First-principles data

## clean Ir(111), surface Ir atom (bonded to H and 9 Ir; 0.1 Å above the adsorbate-free surface's top heavy atom) beside reacted HCl (split into Cl (on Ir) and H (on Ir)), coverage 0.98 per nm²
r²SCAN ΔSCF on r²SCAN+rVV10 geometries results
remark: other products may be lower
binding energy Eb of the iridium 4f7/2 level with respect to the Fermi energy after calibration to one experimental line: 60.56 eV
Ir 4f7/2 relative binding energy (substrate line set to zero): -0.25 eV
initial-state contribution to the Ir 4f7/2 core-level shift relative to the substrate peak: -0.41 eV
screening component of the substrate-referenced iridium 4f7/2 binding-energy shift: 0.16 eV